First-principles data

monoclinic HfZrO4 [Pc], defect pair of an oxygen monovacancy and interstitial hydrogen, -1 charge state, polar o-phase, Hf and Zr ordered on alternate (001) planes, O site with O–Hf = 2.13–2.25 Å (×2) and O–Zr = 2.13–2.26 Å (×2) | r2SCAN (remark: such values missed their lab check) | initial-state O 1s core-level shift ΔEB with respect to the perfect crystal for the atom at 3.0 Å from the defect centre -0.05 eV | initial-state O 1s core-level shift ΔEB with respect to the perfect crystal for the atom at 3.1 Å from the defect centre -0.32 eV | initial-state O 1s core-level shift ΔEB with respect to the perfect crystal for the atom at 3.2 Å from the defect centre -0.18 eV | initial-state O 1s core-level shift ΔEB with respect to the perfect crystal for the atom at 3.5 Å from the defect centre -0.28 eV | initial-state O 1s core-level shift ΔEB with respect to the perfect crystal for the atom at 3.6 Å from the defect centre -0.02 eV | initial-state O 1s core-level shift ΔEB with respect to the perfect crystal for the atom at 3.7 Å from the defect centre -0.25 eV
zircon-type ZrSiO4, defect pair of an oxygen monovacancy and interstitial hydrogen, minimum-energy configuration at every charge state | HSE06 (remark: not checked against measurements) | minimum eigenvalue of the elastic dipole tensor P(q = -3), electron chemical potential at the VBM (positive for a defect that expands the host) 4.4 eV | middle of the three eigenvalues of the elastic dipole P, charge state q = -3, Fermi level pinned at the VBM, P > 0 for expansion 10.1 eV | P1 in the -3 charge state for EF = Ev (elastic dipole principal values ordered P1 ≥ P2 ≥ P3, positive for dilatation of the crystal) 16.2 eV
baddeleyite-type HfO2, interstitial lithium, charge state +1 | PBEsol | d(Li–O) to the closest O atom 1.81 angstrom | radial force constant of the shortest Li–O pair 4.4 eV/Å² | 2nd shortest Li-O interatomic distance around Li 1.86 angstrom | Li–O stretching force constant for the 2nd nearest O atom 3.1 eV/Å² | distance between Li and its 3rd closest O neighbor 2.05 angstrom | k_stretch(Li–O) for the 3rd nearest O 0.3 eV/Å²
clean tungsten (110) surface, isopropoxodimethylaluminium adsorbed on a full inhibitor layer of acetylacetone (enol) (bound by Hacac → C5H7O2* + ½ H2; 2.7 per nm²), 1.48 nm² supercell | r²SCAN+rVV10 (remark: not checked against measurements) | non-dissociative adsorption energy (negative if bound) -0.60 eV
gas-phase ligand exchange Ir(Me-amd)(CO)2 + BH3 → IrH(CO)2 + BH2N(C(CH3)(NCH3))(CH3), Me-amd: N,N'-dimethylacetamidinate | r²SCAN-D4//ωB97X-D3(BJ) (remark: not checked against measurements) | enthalpy of the singlet transition state for step 1 of 2 relative to the separated reactants at 298 K -104.4 kJ mol⁻¹
missing oxygen atom in the amorphous In2O3 network, simulation cell of 180 atoms, sample ID 1 | HSE06 (relaxed in HSE06) + transition-state theory with r²SCAN prefactors (remark: a learned potential made the glass; not checked against measurements; corrected for the glass's own relaxation; a lower path may be missing) | diffusion activation energy of the defect (charge state +2, 100–400 °C) 0.85 eV | log₁₀(D₀ / cm² s⁻¹) for charge state +2, 100–400 °C -1.9
F-adsorbed InP(110) (θ = 1.4 F/nm², initially adsorbate-free surface), reaction F(g) → F(surface), 1.47 nm² surface cell | r²SCAN+rVV10 (remark: this method missed its lab check on metals) | cumulative average reaction energy up to this coverage, starting from zero -3.98 eV
Sc2O3 model cluster Sc(OH)F(H2O)-OSc(OH)2(H2O) at the second transition state of its scandium–oxygen bond scission by HF in aqueous medium, 3 further explicit waters, etchant at 1 mol/L, a path on which the metal first binds the new group; at this point: Sc-O breaks | B3LYP-D4/C-PCM | scandium–oxygen separation along the bond to the leaving group 2.904 angstrom | imaginary frequency magnitude 99 1/cm
iPrOH adsorbed on Si(100)-(2×1), with one Cl on each dimer atom, molecularly adsorbed at 0.85 per nm² | r²SCAN+rVV10 | surface deformation energy 0.00 eV | adsorbate deformation energy 0.00 eV | interaction energy between the distorted adsorbate and distorted surface -0.29 eV | non-local van der Waals contribution to the adsorption energy -0.18 eV
two-atom system of uncharged O and Zr in free space, lowest electronic state obtained, classical binary collision, repulsive part of the potential only, energy in the centre-of-mass frame | scalar-relativistic MP2 (remark: not checked against measurements) | momentum-transfer cross section at 100 eV 2.54 Å²
the gas-phase dissociation WCl2Br → WClBr + Cl | PBE0-D3(BJ)//ωB97X-D3(BJ) (remark: not checked against measurements; a ground state's spin is unsure) | BDE(0 K) 4.43 eV
NH2/NH-terminated amorphous Si3N4 (4.3 NH2/nm², 4.3 NH/nm²), reaction Mo(CO)6 → Mo(CO)5* + CO at a full inhibitor layer of butyltrihydroxysilane (bound by Si(nBu)(OH)3 + NH2* → SiC4H11O3* + NH3; 3.4 per nm²), 1.16 nm² supercell, gas pressure 10 Pa | transition-state theory on HSE06-D3(BJ)//r²SCAN+rVV10 (remark: not checked against measurements; from a constrained structure, not a true saddle; its edge-sharing tetrahedra may be unusually reactive; one patch of a glass that a learned potential made; the slab has a lower form; with estimated vibrations) | log10 of the rate constant from the adsorbed state in s⁻¹ at 250 °C -30.7
clean Si(001)-(2×1), reaction AsH2C(CH3)3(g) → AsHC(CH3)3* + H* (dissociative adsorption; AsHC(CH3)3 goes to the Si atom and H to the Ge atom) at neighbouring atoms of two dimers in one row (bare Si and bare Ge), 2.36 nm² surface cell | transition-state theory on rev-vdW-DF2//r²SCAN+rVV10 (remark: r2SCAN+rVV10 missed its lab check on barriers; a state with two lone dangling bonds may have a lower, spin-polarized form) | log10 of the rate constant in s⁻¹ from the adsorbed state at 400 °C 10.0 | log10 of the rate constant in s⁻¹ from the adsorbed state at 600 °C 10.7 | log10 of the rate constant in s⁻¹ from the adsorbed state at 800 °C 11.1 | log10 of the rate constant in s⁻¹ from the adsorbed state at 1000 °C 11.4
baddeleyite (ZrO2), defect pair of a nitrogen atom occupying an oxygen lattice site and interstitial hydrogen, charge -1, spin 1/2, on the O site with 3 Zr at a mean 2.09 Å, about C1 symmetry, nucleus: Zr with 7 O at 2.03 to 2.30 Å, 3.97 Å from the atom with the most spin | DD-PBE0 on HSE06 geometries (remark: hardly checked against measurements for such a metal; this charge is never the stable one; the orbital term is left out, and may be large; the isotropic part lacks core polarization) | ⁹¹Zr anisotropic hyperfine coupling constant b (A∥ = a + 2b) 0.94 MHz
amorphous SiO2 with 4.1 OH/nm², reaction O-H* + HfCl4 → O-HfCl3* + HCl at a full inhibitor layer of benzotriazole (bound by benzotriazole + OH* → C6H4N3* + H2O; 2.1 per nm²), less one molecule per cell,, 1.45 nm² supercell, gas pressure 10 Pa | transition-state theory on ωB97M-V//r²SCAN+rVV10 (remark: not checked against measurements; one patch of a glass that a learned potential made; the reference layer relaxed to a lower form; the slab has a lower form; with estimated vibrations) | log10 of the net rate per site in s⁻¹ at 150 °C, for this reaction in the absence of competing ones -2.0 | log10 of the net rate per site in s⁻¹ at 250 °C, for this reaction in the absence of competing ones 0.9 | log10 of the net rate per site in s⁻¹ at 350 °C, for this reaction in the absence of competing ones 2.2
gas-phase dissociative ionization e⁻ + Nb(NMe2)3 → Nb(NMe2)2⁺ + NMe2 + 2 e⁻ | ωB97M-V//ωB97X-D3(BJ) (remark: not checked against measurements) | thermochemical onset at 0 K 9.02 eV